Simulation summary

We ran transition-state theory on r2SCAN+rVV10 on tricarbonyl(trimethylenemethane)ruthenium adsorbed on a full inhibitor layer of bis(dimethylamino)dimethylsilane (bound by SiMe2(NMe2)2 → SiC4H12N* + C2H6N*; 1.3 per nm²), less one molecule per cell, on clean C54-TiSi2(001) surface (surface cell area 1.57 nm²) (remark: not checked against measurements; the slab has a lower form; with estimated vibrations) and found that its activation energy for molecular desorption from the Arrhenius equation at 250 °C is 2.09 eV, its log10 of the prefactor of molecular desorption in s⁻¹ at 250 °C is 19.2, its log10 k_des (k_des in s⁻¹) for desorption of the intact molecule at 150 °C is -5.7, its log10 k_des (k_des in s⁻¹) for desorption of the intact molecule at 250 °C is -1.0 and its log10 k_des (k_des in s⁻¹) for desorption of the intact molecule at 350 °C is 2.3.